Computed values

At the DFT-r2SCAN level, N trapped at a vacancy of O in IrO2 [P42/mnm] (N next to 3 Ir and 1 O) (remark: not checked against measurements) shows a binding energy of interstitial nitrogen to the vacancy excluding ZPE (positive for attraction) of 5.71 eV and a vacancy trapping energy of interstitial nitrogen with zero-point correction (positive when trapping is favorable) of 5.72 eV.
According to DFT-r2SCAN, the V_Mo–N complex in Mo2C [Pbcn, No. 60] (N adjacent to 5 Mo, with C of the host shifted off the regular lattice sites) (remark: not checked against measurements; the lowest interstitial has a host atom off its site, which may take a high barrier to reach; in the undisturbed crystal it would dissolve less, bind to vacancies more strongly and perhaps move faster) has a binding energy of interstitial nitrogen to the vacancy excluding ZPE (positive for attraction) of 1.01 eV and a vacancy trapping energy of interstitial nitrogen with zero-point correction (positive when trapping is favorable) of 1.01 eV.